## Sc4Co2IrCu (space group R-3m)
r²SCAN results
quadrupole coupling size (Ir): 46.6 MHz
highest NQR line (Ir): 26.2 MHz

## Sr2Zr3O8 (space group C2/m)
r²SCAN results
hole polaron mass: 12 m_e